Compound, Symmetry, System, Method, Remark, Substitutional energy [eV]
ScGeSbTe4, R3m, "Sn substituting for Sb, 1 in 4", PBE, doubtful: it includes the strain energy of another functional's geometry, -0.65